Calculated properties

At the PET-OMat-S (machine-learned potential) level, PdAuIn4 (P4/mmm) shows a C44 of 28.30 GPa, a polycrystalline Poisson's ratio ν (Hill average) of 0.306, a polycrystalline longitudinal sound velocity of 3.164 km/s, an isotropic aggregate V_S of 1.673 km/s and a Debye temperature derived from elastic moduli of 194.2 K.